We ran HSE06 on chromium incorporated on the germanium sublattice in zincblende GeSi (ordered supercell, q = 0, 2 unpaired spins) (remark: from a small supercell, whose images affect the defect strongly) and found that its distance from Cr to Si (the 4 nearest Si) is 2.44 Å and its stretching force constant between Cr and Si (the 4 nearest Si) is 6.6 eV/Å².